We ran RPBE ΔSCF on r2SCAN+rVV10 geometries on a surface Ti atom (bonded to 5 N, and to C of the adsorbate; level with the adsorbate-free surface's top heavy atom) beside intact adsorbed CO on bare TiN(100) surface (coverage 0.86 per nm²) (remark: its lab check passed, but had no case like this; its calibration, in a metal, may not carry over) and found that its Ti 2p3/2 core-level binding energy relative to E<sub>F</sub> (calibrated against one experimental peak) is 454.61 eV.